[r2SCAN+D3(BJ)-ATM] trigonal Cu2GaAlO4 in P-3m1, No. 164: theoretical smallest direct gap = 2.686 eV